Simulation summary

With ωB97X-D3(BJ), we obtain for the exchange reaction Zn(C2H5)2(g) + Al(CH3)3(g) → Zn(C2H5)(CH3)(g) + Al(C2H5)(CH3)2(g) a Zn-C distance (new bond, first product) of 1.94 Å, a MBO of the newly formed Zn–C bond in product 1 of 1.01, a charge on Zn in the first product from Hirshfeld population analysis of 0.48 e, a d(Al–C) of the new bond in the second product of 1.96 Å, an Al–C Mayer bond order in the second product (new bond) of 1.01 and a Hirshfeld partial charge q(Al) in the second product of 0.58 e.

With PBE0-D3(BJ), we obtain for gaseous V(CF3)4 a molecular dipole moment of 0.01 D, an energy of the highest-lying occupied molecular orbital of -8.79 eV, a theoretical ΔE_HOMO-LUMO of 6.15 eV, a zero-point vibrational correction of 142.5 kJ mol⁻¹, a standard-state entropy at 298 K of 558 J/(mol K) and a calculated harmonic wavenumber of the strongest IR absorption band of 1232 1/cm.

With transition-state theory on ωB97M-V//r2SCAN+rVV10, we obtain for the reaction O-H* + HfCl4 → O-HfCl3* + HCl at a full inhibitor layer of iodoethane (bound by EtI → C2H5* + I*; 1.7 per nm²) on amorphous HfO2 film surface with an areal OH density of 6.7/nm² (1.19 nm² cell, gas at 10 Pa) (remark: not checked against measurements; one patch of a glass that a learned potential made; with estimated vibrations) a log10 of the net rate per site in s⁻¹ at 150 °C, for this reaction in the absence of competing ones of -2.3, a log10 of the net rate per site in s⁻¹ at 250 °C, for this reaction in the absence of competing ones of 0.6 and a log10 of the net rate per site in s⁻¹ at 350 °C, for this reaction in the absence of competing ones of 2.6.

Calculations on cleavage through a sheet of Ca on Cu sites in the (111) plane of Cu (Fm-3m) (4.52 Ca per nm² or 1 per 4 primitive cells of the plane, neutral cell, cut between atomic planes 2.06 Å apart) with DFT (r2SCAN) (remark: not checked against measurements) yield a relaxed work of separation W_sep (both surfaces combined) of 1.139 J m-2.

With DLPNO-CCSD(T)/CBS//B3LYP-D4 plus ωB97M-V/SMD solvation, we obtain for the aqueous cleavage of the Si-F bond of Si(OH)F2-F by water (helped by HF) (3 further explicit waters, etchant at 1 mol/L, associative path) (remark: this method missed its lab check; the change with temperature is unreliable) a log10 of the reaction rate per bond in 1/s from the Eyring equation at 80 °C with 1 M etchant of 1.9.

Calculations on gaseous GaMe(SiMe3) (name: methyl(trimethylsilyl)gallium) with ωB97M-V//ωB97X-D3(BJ) yield an RMS radius of the excess-electron orbital in the relaxed anion of 2.3 Å.

With PBE0-D3(BJ) on r2SCAN+rVV10 geometries, we obtain for the reaction Si-O + HF → Si-F + H-O of one molecule with one Si-O bond in Si2N2O in non-crystalline form (mean over 3 typical bonds) (remark: the same calculation in r2SCAN+rVV10 missed its lab check on reaction energies; a learned potential made the glass; at some sites the attacked bond doesn't fully break) an energy change on reaction, starting from the free gas and the gas-free glass (negative when favoured) of 1.21 eV.

Calculations on the transition state for diffusion of Cl into the Al-terminated θ-CuAl2(001) surface (1.4 Cl atoms/nm², between its most stable site up to 2.15 Å deep and that 2.15 to 4.3 Å deep) with rev-vdW-DF2 yield a vertical position of Cl above the clean surface's outermost atoms of -2.48 Å, a nearest Cl–Al separation of 2.27 Å and a Bader charge of the chlorine atom of -1.12 e.

Calculations on the reaction [C4H10O3P]H* + HfCp(NMe2)3 → [C4H10O3P]Hf(C5H5)(NMe2)2* + HNMe2 (HfCp(NMe2)3 = (cyclopentadienyl)tris(dimethylamido)hafnium) at a full inhibitor layer of butylphosphonic acid (bound by BuPO3H2 → PC4H10O3* + ½ H2; 5.4 per nm²), less one molecule per cell, on bare tungsten(110) (1.48 nm² cell) with r2SCAN+rVV10 (remark: not checked against measurements; a product has no bond to the surface, and might desorb; the reference layer relaxed to a lower form; the separated products may be too high) yield a reaction energy from the separated reactants to the separated products of 0.41 eV.

With B2GP-PLYP-D3(BJ)//ωB97X-D3(BJ), we obtain for gaseous Ni(NH3) (name: amminenickel) (remark: a ground state's spin is unsure) an electronic energy of the triplet state with respect to the singlet state of 0.07 eV.

With transition-state theory on HSE06-D3(BJ)//r2SCAN+rVV10, we obtain for the reaction Si-H* + AsH3 → Si-AsH2* + H2 on H/Si(110) (1 H on each first-layer Si) (1.25 nm² cell, gas at 10 Pa) (remark: r2SCAN+rVV10 missed its lab check on sticking probabilities) a log10 of the net rate per site in s⁻¹ at 150 °C, for this reaction in the absence of competing ones of -20.3, a log10 of the net rate per site in s⁻¹ at 250 °C, for this reaction in the absence of competing ones of -16.1, a log10 of the net rate per site in s⁻¹ at 350 °C, for this reaction in the absence of competing ones of -13.2 and a log10 of the net rate per site in s⁻¹ at 450 °C, for this reaction in the absence of competing ones of -11.1.

Calculations on the gas-phase reaction SiMe3(OEt) + HF → SiMe2F(OEt) + CH4 with transition-state theory on ωB97M(2)//PBE0-D3(BJ) (remark: not checked against measurements; the barrier from the reactants' complex may be much higher) yield a lg(k′/s⁻¹) at 200 °C and 100 Pa coreactant partial pressure, pseudo-first-order of -12.6, a lg(k′/s⁻¹) at 300 °C and 100 Pa coreactant partial pressure, pseudo-first-order of -10.0 and a lg(k′/s⁻¹) at 400 °C and 100 Pa coreactant partial pressure, pseudo-first-order of -8.2.